DFT results

compound & system & method & remark & result \\
\hline
near-interface Si vacancy in SiO$_{2}$/Si(111) & 1.5 Å into the Si from interface 2, at a site bonded to 4 Si & HISS & one site in one model; includes a wider rearrangement of the stack; the carrier is trapped on other atoms nearby; the same calculation in HSE06 missed its lab check & trap energy E$_{T}$ − E$_{V}$ for the 0/-1 transition, referenced to the Si valence band 1.26 eV \\
interstitial Si near the interface of Si4O5N2 on Si(001) & 1.6 Å into the Si from interface 1, bonded to 5 Si at charge +2, bonded to 4 Si at charge -1 & TASK & one site in one model; one charge is only metastable; the defect moves or rebonds away from this site; its depth differs with its charge; the same calculation in HSE06 missed its lab check & trap energy E$_{T}$ − E$_{V}$ for the +2/+1 transition, referenced to the Si valence band -0.20 eV \\